{"formula": "Ru(acac)2(CO)2 adsorbed on Al-terminated RuAl(100)", "case": "acac: acetylacetonate", "xc": "detailed balance with unit sticking on rev-vdW-DF2", "remark": "this method missed its lab check on binding energies", "log₁₀ of the desorption rate coefficient in s⁻¹ at 200 °C": -27.6, "log₁₀ of the desorption rate coefficient in s⁻¹ at 300 °C": -19.2, "log₁₀ of the desorption rate coefficient in s⁻¹ at 400 °C": -13.3}
{"formula": "BH3 adsorbed on Rh(111) precovered with hexafluoroacetylacetonate at 1.3 per nm²", "case": "1.57 nm² cell, hfac: hexafluoroacetylacetonate", "xc": "rev-vdW-DF2", "remark": "this method missed its lab check on clean surfaces; the clean surface's cell may differ in width", "adsorption energy relative to that on the clean surface (positive = destabilized) [eV]": -0.03}
{"formula": "amorphous oxide of Ga and Zn in the atomic ratio 2:1", "case": "O atom (of a hydroxyl; neighbours Ga at 2.00 Å (which has 4 O), Zn at 2.01 Å (4 O), Ga at 2.19 Å (3 O); H at 1.008 Å; 1.01 Å from the defect) at interstitial H (charge -1; as a hydroxyl; nearest metals Ga at 2.5 Å, Zn at 2.5 Å, Ga at 2.5 Å, Ga at 2.7 Å and Ga at 2.8 Å)", "xc": "r2SCAN", "remark": "not checked against measurements; a learned potential made the glass; metals trap two of the electrons; without the cell's charged background, about 0.2 eV higher per unit of positive charge; with the core hole its sign may differ", "O 1s binding energy shift without final-state effects, relative to the O average in the defect-free film [eV]": 0.99, "O 1s binding energy shift in the initial-state approximation, relative to the same atom without the defect [eV]": 0.71}
{"formula": "reactant complex of the gas-phase protolysis Cu(iPr-amd) + H2O2 → Cu(OOH) + HiPr-amd", "case": "singlet; HiPr-amd: N,N'-diisopropylacetamidine, iPr-amd: N,N'-diisopropylacetamidinate", "xc": "r2SCAN-D4//ωB97X-D3(BJ)", "remark": "not checked against measurements", "relative enthalpy ΔH at 298 K (isolated reactants taken as zero) [kJ mol⁻¹]": -121.4}
{"formula": "amorphous oxide of In and Ga in the atomic ratio 2:1", "case": "O atom (bonded to 3 In and 1 Ga; to 2 In and 1 Ga without the defect; 3.39 Å from the defect) at interstitial H (charge -1; as a hydroxyl; nearest metals Ga at 2.4 Å, In at 2.5 Å, In at 2.7 Å, In at 2.9 Å and In at 3.0 Å)", "xc": "LAK on r2SCAN geometries", "remark": "such values missed their lab check; a learned potential made the glass; the structure isn't a minimum in HSE06; it may ionize in a larger cell; metals trap two of the electrons, and in HSE06 such forms are almost never as stable as charge +1", "¹⁷O quadrupolar coupling constant C_Q [MHz]": -4.10}
{"formula": "RuSi", "sg": "Pm-3m", "case": "V migration by the vacancy mechanism, on Ru's site, paired with a vacancy of Ru", "xc": "PBEsol on r2SCAN geometries", "remark": "not checked against measurements; an upper bound; activation energies built on it missed their lab check", "migration energy for three-dimensional diffusion [eV]": 3.29, "peak energy of the highest impurity–vacancy exchange step, measured from the most strongly bound impurity–vacancy pair [eV]": 2.55}
{"formula": "β-SiC", "case": "vanadium substituting for silicon, ground-state structure at each charge state q", "xc": "HSE06", "remark": "not checked against measurements", "(+1/0) charge transition level above the VBM at -1.5% hydrostatic volume change [eV]": 1.220, "(+1/0) charge transition level above the VBM at +1.5% hydrostatic volume change [eV]": 1.134, "ε(+1/0) − E_VBM at -2% (001) biaxial strain, lowest-energy orientation [eV]": 1.110, "ε(+1/0) − E_VBM at +2% (001) biaxial strain, lowest-energy orientation [eV]": 0.911, "thermodynamic transition level (+1/0) relative to the valence band maximum, uniaxial stress along [110] giving -1% strain, energetically preferred orientation [eV]": 1.112, "thermodynamic transition level (+1/0) relative to the valence band maximum, uniaxial stress along [110] giving +1% strain, energetically preferred orientation [eV]": 1.108}
{"formula": "hydroxylated (-111) face of monoclinic-phase HfO2 bearing 2.3 terminal and 2.3 bridging OH groups per square nanometer", "case": "C atom (in C12H14Hf; bonded to 3 H and C; 1.1 Å above the adsorbate-free surface's top heavy atom) of the adsorbed product of the step O-H* + O-Hf(MeCp)2(OMe)* → (O)2Hf(MeCp)2* + MeOH (earlier: Hf(MeCp)2Me(OMe) binds at O-H and loses Me as CH4), surface concentration Γ = 0.76 nm⁻²", "xc": "r2SCAN ΔSCF on r2SCAN+rVV10 geometries", "remark": "not checked against measurements; the product may have lower forms", "core-level C 1s binding-energy shift (relative to C bonded to 3 H and C in gaseous Hf(MeCp)2Me(OMe)) [eV]": -0.21}
{"formula": "amorphous In-Ga-Zn oxide (In:Ga:Zn = 3:1:1)", "case": "O atom (bonded to 2 In and 1 Ga; 3.68 Å from the defect) at an O vacancy with one H 3.6 Å away (charge -1; as H on metal; the missing O was bonded to 3 In; the metals nearest to the vacant site are Ga at 1.7 Å, In at 1.7 Å, In at 2.3 Å, In at 3.1 Å and In at 3.1 Å)", "xc": "HSE06 on r2SCAN geometries", "remark": "such values missed their lab check; a learned potential made the glass; it may ionize in a larger cell; metals trap two of the electrons, and in HSE06 such forms are almost never as stable as charge +1", "¹⁷O quadrupolar coupling constant C_Q [MHz]": 5.15}
{"formula": "gas-phase ligand-exchange reaction AlF3 + In(CH3)3 → Al(CH3)F2 + In(CH3)2F", "xc": "collision-limit rate theory on PW6B95-D3(BJ)//ωB97X-D3(BJ)", "remark": "not checked against measurements; no saddle was found, and the real rate may be far lower; the pair may be trapped as a complex", "upper bound on log10(k∞/cm³ molecule⁻¹ s⁻¹) at 100 °C": -14.6, "upper bound on log10(k∞/cm³ molecule⁻¹ s⁻¹) at 200 °C": -13.4, "upper bound on log10(k∞/cm³ molecule⁻¹ s⁻¹) at 300 °C": -12.6, "upper bound on log10(k∞/cm³ molecule⁻¹ s⁻¹) at 400 °C": -12.0}
{"formula": "Y2O3(111) (bixbyite, clean surface)", "case": "F atom (in C5HF6O2; bonded to C, and to Y of the surface) of reacted hexafluoroacetylacetone (enol) (split into C5HF6O2 (on Y) and H (on O)), surface concentration Γ = 0.52 nm⁻²", "xc": "PBEsol ΔSCF on r2SCAN+rVV10 geometries", "remark": "its lab check passed, but had no case like this; other products may be lower", "binding energy Eb of the fluorine 1s level with respect to the vacuum level of the surface without adsorbates (calibrated to one measured line) [eV]": 693.61}
{"formula": "AlN(10-10), with one OH on each top Al and one H on each top N", "case": "band of the antisymmetric Si-C stretch of CH3 bonded to Si (mixed with the rock of CH3 bonded to Si; 2 modes per cell) at the reacting site after the step O-H* + SiMe3(NMe2) → O-SiMe3* + HNMe2, 0.9 nm² cell", "xc": "PBEsol", "remark": "not checked against measurements; the product may have lower forms", "IR intensity per cell with the field normal to the surface [km/mol]": 0.0}
{"formula": "the aqueous oxidation of the Ga-As bond of Ga(OH)2(H2O)-AsH2 (a cluster model of GaAs) by H2O2", "case": "1 further explicit water, etchant at 1 mol/L, a third alternative to the lowest path found, one-step oxidation", "xc": "PBE0-D3(BJ)/SMD//B3LYP-D4", "remark": "this method missed its lab check; a closed shell was kept, though an open one is lower; the metal has fewer neighbors than in many solids, so may react far more easily than its film; the metal may hold too few waters; ωB97M-V's barriers on metals are below measured ones", "largest free energy barrier at 25 °C measured from the reactants or any preceding minimum [kJ mol⁻¹]": 113.3}
{"formula": "polar orthorhombic (Pca21) Hf0.25Zr0.75O2 with La on 6.25% of the cation sites and compensating vacancies on 1.56% of the O sites", "case": "σ = 0, single SQS configuration, Zr23Hf7La2O63", "xc": "r2SCAN", "remark": "not checked against measurements", "mean optical dielectric constant": 4.91}
{"formula": "transition state of the gas-phase protolysis Ni(CH2CHCH2)Cp + HBr → Ni(CH2CHCH2)Br + CpH", "case": "singlet-state reaction", "xc": "ωB97X-D3(BJ)", "magnitude of ν_imag [cm⁻¹]": 686, "net charge of the first reactant fragment from Hirshfeld population analysis [e]": 0.40}
{"formula": "Si0.5Ge0.5(100)-(2×1), with one Cl on each dimer atom", "case": "one impact of a neutral 25 eV Kr atom, incident along the normal, on a line that passes 0.53 Å from Cl 2.0 Å above the top and 1.22 Å from Ge at the top, slab at 0 K, depths below the host's highest atom, negative above it", "xc": "r2SCAN molecular dynamics", "remark": "one trajectory, not a mean", "nearest-neighbor distance of the projectile at t = 1.3 fs [Å]": 3.79, "nearest-neighbor distance of the projectile at t = 9.8 fs [Å]": 3.15, "nearest-neighbor distance of the projectile at t = 18.5 fs [Å]": 2.52, "nearest-neighbor distance of the projectile at t = 27.5 fs [Å]": 1.98, "nearest-neighbor distance of the projectile at t = 33.7 fs [Å]": 1.83, "nearest-neighbor distance of the projectile at t = 41.1 fs [Å]": 1.96}